First-principles data

Q: What does r²SCAN+SOC give for Pt5Al (P4/mmm, no. 123)?
A: The computed Eg is 0.00 eV.

Q: What does DFT-HSE06 give for a Vac_Ru^{0} center (site 1 of 2) in Nb5Ru3 (P4/mmm, no. 123) (32-atom supercell)?
A: The average DOS within approximately ±0.4 eV of the Fermi level is 0.832 states/eV per atom.

Task: estimate the DFT-HSE06 result for a Cr_Fe center in FePd5Au2 (I4/mmm, no. 139) (substitution level 1/4) (remark: doubtful: the cells may be in different spin or electronic states, so their differences needn't come from the stated change).
Answer: total spin magnetic moment of the cell 0.689 μ_B

Task: estimate the DFT-PBEsol result for a Ba_La^{0} center in BaLaFeO4 (I4mm, no. 107) (35-atom supercell).
Answer: average DOS within approximately ±0.4 eV of the Fermi level 0.315 states/eV per atom, spin polarization near the Fermi level -51.30 %, total spin magnetic moment of the cell 16.63 μ_B and maximum local spin moment 2.820 μ_B

Q: What does DFT-r2SCAN give for the (100) surface of GaAl4As2Sb3 (I-4m2) (4.2 Å film)?
A: The ionization potential is 5.21 eV.

Q: What does DFT-HSE06 give for a Sb_Se center (site 2 of 3) in Zn6S2Se3Te (Cm, no. 8) (substitution level 1/9)?
A: The computed largest energy gap near the Fermi level is 1.766 eV and the computed E_LUMO − E_HOMO is 0.000 eV.

Task: estimate the DFT (LDA) result for a neutral In vacancy in Hf4InGeN2 (P-6m2) (32-atom cell).
Answer: average DOS within approximately ±0.4 eV of the Fermi level 0.435 states/eV per atom

Q: What does mBEEF give for the (010) surface of MgHg4STe4 (Imm2) (9.1 Å film)?
A: The E_vac − E_CBM is 4.34 eV.

Task: estimate the mBEEF result for an atomically thin sheet of AgBrCl (Cm, no. 8) (1 ML) (remark: doubtful).
Answer: WF 6.65 eV

Q: What does MS0 give for CsRbMnI6 (F-43m)?
A: The maximum local spin moment is 3.328 μ_B and the ΔH_mix relative to Rb2MnI6 (Fm-3m) and Cs2MnI6 (Fm-3m) is 0.886 meV/atom.

Q: What does GAM give for a (110) film of ScAuAg (about 7 Å thick, with Pd for the outermost Ag)?
A: The WF is 3.77 eV.

Task: estimate the DFT-r2SCAN result for a neutral Cu-on-Rh antisite (4-fold site) in Sc2Rh5CuB2 (P4/mbm) (40-atom cell).
Answer: mean radial shift ⟨Δr⟩ of the defect's first neighbours (negative if inward) -0.011 angstrom and largest displacement magnitude among host-lattice atoms 0.081 angstrom

Q: What does DFT-PBEsol give for a Cl_O center (3-fold site) in NaNiAsO4 (R-3, no. 148) (substitution level 1/24)?
A: The computed largest energy gap near the Fermi level is 0.289 eV and the computed E_LUMO − E_HOMO is 0.289 eV.

Task: estimate the DFT-r2SCAN result for YbCrO3 (Pnma) (remark: 4f levels left out; 4f moments left out).
Answer: maximum local spin moment 2.816 μ_B
Experiment gives it an ordered moment of 2.8 μB (for Cr, 4.2 K).

Q: What does r²SCAN+rVV10 give for Mn substituting for Rh in KRhTe2 (R-3m) (1 in 7)?
A: The energy of substitution is 0.10 eV.

Q: What does PET-OMat-S (machine-learned potential) give for RhAg8 (I4/mmm, no. 139)?
A: The Hill-averaged shear modulus GH is 27.06 GPa, the Hill-averaged Young's modulus is 74.02 GPa, the elastic constant C11 is 142.6 GPa, the elastic constant C12 is 56.31 GPa, the elastic constant C13 is 82.47 GPa and the elastic constant C33 is 112.3 GPa.

Task: estimate the DFT-HSE06 result for a (11-20)-oriented surface of Ba2NiGe (R3m, no. 160) (4.3 Å thick layer).
Answer: average DOS within approximately ±0.2 eV of the Fermi level 0.677 states/eV per atom

Q: What does PET-OMat-S+D3(BJ) (machine-learned potential) give for CuIn2AsTe2 (F222, no. 22)?
A: The bulk modulus B is 50 GPa.

Task: estimate the DFT-r2SCAN result for LiLa2FeO6 (R-3, no. 148) (remark: not the ground state; doubtful).
Answer: computed largest energy gap near the Fermi level 1.233 eV and computed E_LUMO − E_HOMO 1.233 eV

Task: estimate the r²SCAN+rVV10 result for a Bi_Ni center in PdNiGe (P4/nmm, no. 129) (substitution level 1/8).
Answer: average DOS within approximately ±0.4 eV of the Fermi level 0.448 states/eV per atom

Q: What does GW (G0W0@r²SCAN) give for a (100)-oriented surface of SrS3 (P-42_1m, no. 113) (16.6 Å thick layer)?
A: The computed Eg is 3.22 eV.

Task: estimate the DFT-r2SCAN result for an Al_Cu^{0} center in Rh2PtCuAl8 (C222, no. 21) (48-atom supercell).
Answer: average DOS within approximately ±0.4 eV of the Fermi level 0.385 states/eV per atom

Q: What does DFT-PBEsol give for Pd8AuSn2 (Immm, no. 71)?
A: The average DOS within approximately ±0.4 eV of the Fermi level is 0.464 states/eV per atom.

Task: estimate the r²SCAN+D3(BJ) result for a C_N center (next to 2 Mg, 3 Nb and 1 Sc) in MgScNb2N4 (P2/m, no. 10) (substitution level 1/16) (remark: doubtful: the cell isn't fully relaxed).
Answer: average DOS within approximately ±0.4 eV of the Fermi level 0.190 states/eV per atom

Task: estimate the r²SCAN+D3(BJ) result for an atomically thin sheet of HfTiSe2Te2 (Cm, no. 8) (1 ML).
Answer: enthalpy of formation -1.06 eV/atom

Task: estimate the DFT-HSE06 result for a (001) film of MgLa3Al (about 11 Å thick ({110} on the underlying tetragonal axes), with Lu for the outermost La).
Answer: WF 3.47 eV

Task: estimate the HSEsol+SOC result for PbO2 (Pnma) (remark: doubtful).
Answer: computed Eg 0.45 eV
In the lab, PbO2 (β, P42/mnm) shows an optical gap of 1.7 eV.

Task: estimate the DFT-PBEsol result for a Si_Al center (site 1 of 2) in YNi2Al3 (P6/mmm, no. 191) (substitution level 1/18).
Answer: average DOS within approximately ±0.4 eV of the Fermi level 0.461 states/eV per atom

Task: estimate the DFT-HSE06 result for a N_O center in Mg2HfO4 (Fd-3m, no. 227) (12.5% N doping).
Answer: computed largest energy gap near the Fermi level 3.636 eV, computed E_LUMO − E_HOMO 0.000 eV, total spin magnetic moment of the cell 1 μ_B and maximum local spin moment 0.672 μ_B

Task: estimate the DFT (LDA) result for a (010)-oriented surface of ordered Zr0.5Ti1.5N (Amm2, no. 38) (3.5 Å thick layer).
Answer: average DOS within approximately ±0.2 eV of the Fermi level 0.774 states/eV per atom

Q: What does WC give for a (110)-oriented surface of TiSnS4 (Imma, no. 74) (10.0 Å thick layer)?
A: The E_vac − E_CBM is 5.40 eV.

Task: estimate the DFT (LDA) result for TeS2 (C2, no. 5).
Answer: bulk modulus B 33 GPa